crystal & theory & remark & result \\
\hline
Im-3m Nb(111) on P-3m1 La2O3(0001) & r2SCAN+rVV10 & - & shortest distance across 2.09 Å; interface dipole 1.37 eV \\
fcc Ag(111)/pyrochlore Ca$_{2}$Nb$_{2}$O$_{7}$(110) interface & r2SCAN+rVV10 with HSE06 band edges & this method failed a lab check: a barrier's change between two metals on one substrate & electron barrier 0.963 eV; hole barrier 1.96 eV \\